Calculated properties

With r²SCAN, we obtain for Na$_{2}$BeSnS$_{4}$ (Pc) a formation energy per atom of -1.03 eV per atom. Calculations on Ni4BeAl2Si (P1) (no spin) with r²SCAN yield a formation energy per atom of -0.56 eV per atom. Calculations on CsIrS2 (R-3m) with HSE06 with spin-orbit coupling yield a ΔE$_{g}$ (smallest vertical gap minus band gap, HSE06 with SOC) of 0.19 eV and a spin–orbit lowering of the HSE06 gap E$_{g}$ of -0.02 eV. Calculations on LiLuMo$_{2}$O$_{8}$ (P2) with r²SCANh yield a formation energy per atom of -2.54 eV per atom.